crystal, symmetry, theory, remark, enthalpy of formation [eV/atom]
BaTlAs, P3m1, optB88-vdW, doubtful: it includes the strain energy of another functional's geometry, -0.76